Calculated properties

[rev-vdW-DF2] NbW4S9Te [R3m, No. 160]: density of states within about 0.4 eV of the Fermi energy = 0.191 states/eV per atom
[r2SCAN] CuAu2In2 [P-3m1, No. 164]: E_f = -0.2 eV/atom